| Crystal | Symmetry | Case | Functional | E_vac − E_VBM [eV] |
|---|---|---|---|---|
| ZrTl2Se3 (010) | P21/m, monoclinic | 4.0 Å thick layer | r2SCAN+rVV10 | 5.7 |
| AgYS2 | - | (001) slab, ~12 Å thick, indexed on the ordered crystal's axes, outermost S replaced by Se | HSE06 | 6.2 |
| Ti2Zr3S10 | C2/m, monoclinic | nanosheet, 1L nanosheet | HSE06+D3(BJ) | 6.8 |
| Ga4BAs4Sb (11-20) | R3m, rhombohedral | 7.9 Å thick layer | HSE06 | 5.3 |
| ZrP2O6F2 | P-3m1, trigonal | nanosheet, 1L nanosheet | r2SCAN+D3(BJ) | 8.3 |
| TaO2I | Cmcm, orthorhombic | nanosheet, 2 ML | LDA | 5.7 |
| Sc2YN3 (100) | Cmcm, orthorhombic | 11.4 Å thick layer | r²SCAN | 3.5 |
| α-ThCl4 (101) | - | 11.5 Å thick layer | HSE06 | 9.2 |
| Cs2TeO2F4 | C2/m | (010) surface, 12.5 Å film | HSE06 | 7.2 |
| TaTe4I | P-1 | sheet, 1 layer | LDA | 5.2 |
| BaCuBSe3 | C2/m | (001) surface, 21.2 Å film | vdW-DF | 4.3 |
| AuYO (100) | P4/nmm, tetragonal | 5.7 Å thick layer | r2SCAN+rVV10 | 3.8 |